Calculated properties

Y2Si2Se7 (C2/m) by SevenNet-l3i5 (machine-learned potential) -> E_f -0.92 eV per atom
orthorhombic Ag2LuY3O4 (Amm2) by MACE-MPA-0 (machine-learned potential) -> E_f -2.51 eV per atom
orthorhombic V2Rb2BrCl5 (Amm2) by PBEsol (remark: not the ground state) -> E_f -1.52 eV per atom
orthorhombic AlMg2Hg3Y3La3 (Imm2) by r2SCAN+SOC -> E_f -0.43 eV per atom
orthorhombic Al2GaInP4 (Amm2) by PBEsol -> E_f -0.43 eV per atom
Sr2Mg2SiGe (P4mm) by mBEEF -> E_f -0.51 eV per atom
tetragonal CuScSe2 (P-421m) by optB88-vdW -> E_f -1.15 eV per atom
ZrTiPbN2 (Cmcm) by LDA -> E_f -1.38 eV per atom